Computed values

Sc3GaO6 (space group R3), at 4 GPa by PBE (remark: doubtful) -> hole mass (harmonic mean over directions) 1.387 m_e
K4Cl3Br (space group R-3m) by PBE+D3 -> hole mass (harmonic mean over directions) 2.331 m_e, shear modulus (Hill average) 8.54 GPa, Young's modulus (Hill average) 21.51 GPa, elastic constant C11 25.61 GPa, elastic constant C12 8.27 GPa
SnSi6C7 (space group R3m), biaxial ε∥ = +1%, (11-20) plane by PBE -> hole mass (harmonic mean over directions) 0.605 m_e, energy relative to the unstrained cell 3.306 meV/atom, mean in-plane stress, positive in tension 4.710 GPa
In2Al8P5Sb5 (space group Cm), +1.5% uniaxial strain along [010] by mBJ -> hole mass (harmonic mean over directions) 0.388 m_e
tetragonal germanium(IV) sulfide (space group I-42d), biaxial ε∥ = -1%, (110) plane by LDA -> hole mass (harmonic mean over directions) 0.510 m_e, energy relative to the unstrained cell 0.815 meV/atom, mean in-plane stress, positive in tension -0.603 GPa
Zr3SiO8 (space group P2/m), on the lattice of Sn3SiO8 by optB86b-vdW -> hole mass (harmonic mean over directions) 2.353 m_e
CaLa2S4 (calcium lanthanum sulfide) (space group I-42d), biaxial ε∥ = +2%, (001) plane by r²SCAN -> hole mass (harmonic mean over directions) 0.869 m_e, energy relative to the unstrained cell 7.539 meV/atom, mean in-plane stress, positive in tension 2.420 GPa
Ruddlesden–Popper Ba3Sn2O7 by optB88-vdW (remark: doubtful) -> hole mass (harmonic mean over directions) 1.519 m_e
Pb3SeO6 (space group Cmcm), under an applied pressure of 6 GPa by rVV10 -> hole mass (harmonic mean over directions) 1.398 m_e
KI (potassium iodide) (space group Pm-3m), biaxial ε∥ = +2.4%, (110) plane by PBEsol -> hole mass (harmonic mean over directions) 0.794 m_e, energy relative to the unstrained cell 3.027 meV/atom, mean in-plane stress, positive in tension 0.513 GPa
CsCl-type cesium iodide by r²SCAN -> hole mass (harmonic mean over directions) 1.008 m_e, melting point 702.2 K [measured: melting point = 621 °C (Tl-activated)]
MgZnCl4 (magnesium zinc chloride) (space group C2/m), biaxial ε∥ = +0.8%, (100) plane by r²SCAN+D4 (remark: doubtful) -> hole mass (harmonic mean over directions) 1.365 m_e
AlBN2 (space group P3m1) by rev-vdW-DF2 -> hole mass (harmonic mean over directions) 0.940 m_e
CdMnSe2 (cadmium manganese selenide) (space group Cm) by PBEsol (remark: doubtful) -> hole mass (harmonic mean over directions) 0.974 m_e
WMoO6 (tungsten molybdenum oxide) (space group P4/n) by TPSS -> hole mass (harmonic mean over directions) 2.620 m_e
Ga5Al3Se8 (gallium aluminum selenide) (space group P3m1) by PBE+D3(BJ) -> hole mass (harmonic mean over directions) 0.307 m_e
HfZrO4 (HZO) (space group P21/m), applied [100]–[010] shear of +4.5% by PBE (remark: doubtful) -> hole mass (harmonic mean over directions) 1.633 m_e
dolomite-type SrB2SnO6 by LDA -> hole mass (harmonic mean over directions) 2.760 m_e
LuTaO4 (lutetium tantalate) (space group I-4m2) by vdW-DF2 -> hole mass (harmonic mean over directions) 2.872 m_e
Pb3ZrSn2O9 (lead zirconium tin oxide) (space group P-3m1) by PBE (remark: doubtful) -> hole mass (harmonic mean over directions) 1.614 m_e
Zr3N2O3 (space group Cmc21), biaxial ε∥ = -0.75%, (001) plane by PBE -> hole mass (harmonic mean over directions) 1.756 m_e, energy relative to the unstrained cell 1.950 meV/atom, mean in-plane stress, positive in tension -2.669 GPa
BeSiCO (space group Amm2) by PBEsol -> hole mass (harmonic mean over directions) 0.826 m_e, energy relative to the I212121 order 81.41 meV/atom
Y2Sc3In2N7 (yttrium scandium indium nitride) (space group Imm2) by PBE -> hole mass (harmonic mean over directions) 0.462 m_e
SnSi5C4Ge2 (space group R3) by PBEsol -> hole mass (harmonic mean over directions) 0.401 m_e